{"compound": "monoclinic ZrO2", "space_group": "P21/c", "system": "As on Zr's site, charge -2, spin 1/2, about C1 symmetry, nucleus: Zr with 7 O at 2.06 to 2.28 Å, 3.16 Å from the atom with the most spin", "method": "HSE06 hybrid DFT", "remark": "this charge is never the stable one", "quadrupole coupling eQVzz/h of ⁹¹Zr [MHz]": -21.5, "field-gradient asymmetry η": 0.76, "net spin on the atom (in its Voronoi cell) [electrons]": 0.013, "net d spin on the atom (in its PAW sphere) [electrons]": 0.007}